hexagonal ZrP [P63/mmc], (10-11) surface | r²SCAN | E$_{surf}$: 1.59 J/m²
cubic Cu$_3$Ge(2 2 1) surface [No. 221] | r²SCAN | E$_{surf}$: 1.18 J/m²
monoclinic Ag$_2$CdSnSe$_2$S$_2$(1 0 0) surface [No. 5] | r²SCAN (remark: may be polar) | E$_{surf}$: 0.82 J/m²
monoclinic Ca$_2$TiRuO$_6$(0 1 2) surface [No. 14] | r²SCAN | E$_{surf}$: 1.54 J/m²